First-principles data

compound & symmetry & case & theory & theoretical minimum direct energy gap [eV] \\
\hline
Cu4ZrS4 & I-42m, No. 121 & -1.6% isotropic strain within the (110) plane & HSE06 & 2.866 \\